aqueous cleavage of the Si-O bond of SiH2(OSiH3)-OSiH3 (a cluster model of hydrogen silsesquioxane) by water (helped by H3PO4), 3 further explicit waters, etchant at 1 mol/L, an alternative to the lowest path found, direct path with no adduct by ωB97M-V/SMD//B3LYP-D4 (remark: this method missed its lab check) => activation free energy at 25 °C (largest rise from the reactants or any earlier minimum) 87.9 kJ mol⁻¹
gas-phase reaction Al(CH2CHCH2)I2 → Al(CH2CHCH)I + HI by ωB97M-V//PBE0-D3(BJ) (remark: this method missed its lab check on main-group barriers; the saddle lies below the separated products) => one-step enthalpy of activation, 298 K 216.6 kJ mol⁻¹
amorphous In-Zn oxide (In:Zn = 1:1), O atom (neighbours Zn at 2.02 Å (which has 4 O), Zn at 2.02 Å (4 O), Zn at 2.06 Å (4 O), In at 2.14 Å (4 O); 2.36 Å from the defect) at an O vacancy (charge +1; the missing O was bonded to 2 In and 2 Zn; nearest metals Zn at 1.9 Å, In at 2.0 Å, In at 2.1 Å, Zn at 2.3 Å and Zn at 3.1 Å) by LAK on r2SCAN geometries (remark: not checked against measurements; a learned potential made the glass; it may ionize in a larger cell; this form is never the stable one in HSE06) => ¹⁷O Fermi contact term -54.9 MHz, ¹⁷O HFC tensor principal value of least magnitude -46.6 MHz, oxygen-17 principal hyperfine parameter A of intermediate magnitude -46.8 MHz, principal value of A(¹⁷O) with the largest magnitude -71.3 MHz
Pt in Fm-3m, Sn on Pt's site at the intrinsic stacking fault on (111) by DFT-r2SCAN => tin Bader net charge at the nearest site to the fault plane 1.28 e, nearest-neighbor distance of Sn on the site nearest the fault plane 2.797 Å, QTAIM charge of Sn at a site remote from the fault 1.31 e, shortest bond length of Sn in the bulk-like region away from the fault 2.791 Å, ΔV_rel at a site remote from the fault plane 3.7 Å³
beta-Ga2O3 in C2/m, N on O's site, on the O site with 4 Ga neighbours at a mean 2.01 Å, net spin 1 μB at charge 0 and 0 μB at charge -1, in a metastable form at charge 0 by DFT-HSE06 (remark: such energies were too low in their lab check) => vertical emission energy for radiative capture of an electron by the defect in charge state 0 0.94 eV, vertical electron photoionization energy of the defect in charge state -1 3.71 eV
θ-aluminum oxide in C2/m, #12, point defect Cu_i, in the lowest form on its migration path by DFT-r2SCAN (remark: not checked against measurements) => Ω_rel for q = +1 with E_F at the valence-band maximum 11.9 Å³, relaxation volume for q = +1, E_F at the CBM 19.1 Å³
4H-SiC in P63mc, Ga on C's site, 4H polytype, hexagonal (h) C site, charge -1, no free-carrier scattering, 1e20 defects/cm³ by r2SCAN + T-matrix and Boltzmann transport (remark: this method missed its lab check on dopants that give free carriers; the defect's scattering is probably a little low) => phonon thermal conductivity normal to the c-axis at room temperature 182 W/m-K, κ_ph(300 K) along c 163 W/m-K
the reaction SiCl2CH3* → CH3* + SiCl2* on Si-terminated NbSi2(10-12) by r2SCAN+rVV10//rev-vdW-DF2 (remark: the same calculation in rev-vdW-DF2 missed its lab check) => barrier height from the adsorbed reactant to the transition state 1.03 eV
SiGe in F-43m, recoiling Ge atom, bonded to 4 Si, 144-atom cell at 0 K, kicked along [0.17 -1 0.01], 48° from pointing at a bonded neighbour, on a line that passes 1.6 Å from the Si atom 4.3 Å ahead by r2SCAN molecular dynamics => maximum kinetic energy of any atom other than the PKA at a recoil energy of 6.91 eV 0.9 eV, maximum kinetic energy of any atom other than the PKA at a recoil energy of 8.29 eV 1.3 eV, maximum kinetic energy of any atom other than the PKA at a recoil energy of 9.95 eV 1.1 eV, maximum kinetic energy of any atom other than the PKA at a recoil energy of 11.9 eV 1.2 eV, maximum kinetic energy of any atom other than the PKA at a recoil energy of 14.3 eV 1.5 eV, maximum kinetic energy of any atom other than the PKA at a recoil energy of 17.2 eV 1.6 eV
gaseous CH2ClBr, name: bromochloromethane by ωB97M-V//ωB97X-D3(BJ) (remark: not checked against measurements; spin-contaminated; not a one-electron transition, so may not be a spectrum's first strong band) => vertical detachment energy (VDE) of the anion as a loosely bound fragment complex 3.58 eV
Ni in Fm-3m, Ti on Ni's site by DFT-PBEsol (remark: the same calculation in RPBE missed its lab check) => defect relaxation volume 3.5 Å³, slope of the defect formation energy versus biaxial strain in the (111) plane (tensile positive) -70 meV/%, strain coefficient of the formation energy for uniaxial stress along [100], tension positive -14 meV/%
O interstitial in amorphous InGaZnO4 (cooling rate 270 K/ps), at a site where it rests at charge 0 as a peroxide ion, with O bonded to In at 2.18 Å, In at 2.21 Å, and O bonded to In at 2.11 Å by DFT-HSE06 (remark: a learned potential made the glass; not checked against measurements, and a related check on crystals missed; a single hole may be bound too weakly; one site in one model) => effective correlation energy U_eff -1.18 eV
gas-phase reaction Al(nPr)3 → AlH(nPr)2 + propene by ωB97M(2)//PBE0-D3(BJ) (remark: not checked against measurements) => reaction enthalpy change, ΔH_rxn (298 K) 112.7 kJ mol⁻¹
Si impurity replacing Hf at the 180° DW on (010) in the polar o-phase (Pca2_1) of HfO2, with the tetragonal pattern kept and the polar layers in register, charge 0, defect at (0, 0, 0) of the non-polar parent's cell, one defect per 53 Å² of wall by LDA on r2SCAN+rVV10 geometries (remark: not checked against measurements) => abs(ΔE) between the two domains 0.002 eV
InH3⁻ formation through loss of neutral PH3 in DEA to gaseous InH3(PH3) by PBE0-D3(BJ)//ωB97X-D3(BJ) (remark: not checked against measurements) => thermochemical threshold at 0 K -0.15 eV
O2 adsorbed on Si-terminated MnP-type RhSi(011) (axes b < a < c) by rev-vdW-DF2 (remark: this method missed its lab check) => E_ad (negative = bound) -2.20 eV, E_form using H2O gas and H2 gas as references 2.65 eV
the reaction 3 [AlH(CH3)2]2(g) + 1/2 [ScCl3]2(g) → Al3Sc(s) + 3 Al(CH3)2Cl(g) + 6 CH4(g) by rev-vdW-DF2 (remark: this method missed its lab check, putting depositions too far uphill) => ΔE_rxn (electronic) -2.27 eV, reaction free energy at 200 °C with each gas at 1 bar -5.01 eV, reaction free energy at 300 °C with each gas at 1 bar -5.64 eV, reaction free energy at 400 °C with each gas at 1 bar -6.24 eV
gas-phase reaction Zr(allyl)Cl3 → ZrCl3 + allyl by ωB97M(2)//PBE0-D3(BJ) (remark: not checked against measurements) => bond dissociation enthalpy at 298 K 268.6 kJ mol⁻¹
C2H6 adsorbed on silicon (100)-(2×1) with one OH and one H on every dimer, the OH groups lined up on the same side of the row, coverage 0.85 per nm², intact by RPBE-D3//r2SCAN+rVV10 (remark: not checked against measurements) => energy of adsorption, negative when adsorption is favorable -0.20 eV
the hcp Ru(0001) / 7 F atoms per nm² / hcp Ru(0001) junction, listed from the bottom up, close-packed rows parallel by DFT-r2SCAN (remark: an idealized interface) => net Bader charge per unit area of the F -4.7 e/nm²
amorphous SiO2 with 4.1 OH/nm², inhibitor layer of methanesulfonic acid (bound by MeSO3H + OH* → CH3SO3* + H2O), 1.45 nm² cell, 0.7 molecules per nm² by r2SCAN+rVV10 (remark: one patch of a glass that a learned potential made; the slab has a lower form) => absolute energy of the slab's highest occupied level (vs. vacuum) -7.89 eV, E_LUMO of the slab relative to E_vac -1.53 eV
amorphous Si3N4 slab bearing 4.3 NH2 and 4.3 NH per square nanometer of surface, etch step (*N)3SiF + HF(g) → (*N)2SiF2 + *NH (HF breaking the Si-N back bond), at the Si that starts bonded to F at 1.61, N at 1.74, N at 1.74 and N at 1.75 Å, whose 1.75 Å bond breaks, 1.16 nm² cell by rev-vdW-DF2//r2SCAN+rVV10 (remark: r2SCAN+rVV10 missed its lab check on barriers; its edge-sharing tetrahedra may be unusually reactive; one patch of a glass that a learned potential made; one site of one small amorphous model; the surface is metastable, as it has a lower form) => E(TS) − E(adsorbed reactants) 1.74 eV, E_TS (relative to separated reactants) 1.11 eV, back-reaction barrier 0.55 eV
hexagonal HfSn2 in P6_222, #180, r2SCAN structure by LAK + Boltzmann transport with a constant relaxation time (remark: the same calculation in r2SCAN missed its lab check on Hall coefficients for a constant mean free path; the mean Hall coefficient's sign depends on the scattering that is assumed) => normal Hall coefficient at 295 K (low field along a, negative for n-type conduction) -1.62 ×10⁻¹⁰ m³/C, normal Hall coefficient at 295 K in a weak magnetic field parallel to c (negative for n-type conduction) -0.674 ×10⁻¹⁰ m³/C, ordinary R_H at 295 K (low-field limit, directional average, negative if electron-like) -1.31 ×10⁻¹⁰ m³/C
cubic Y2O3 in Ia-3, interstitial Cl, in the growth that favours it most, with chemical potentials relative to the elements of -1.2 eV for Cl by r2SCAN with HSE06 band edges (remark: a lower state may be missing; the guest may have taken a host atom's site; not checked against measurements) => defect formation energy at the valence band maximum (q = +1) 1.88 eV, defect formation energy at the valence band maximum (q = -1) 4.73 eV, formation energy ΔE_f with the Fermi level at the center of the bandgap 1.90 eV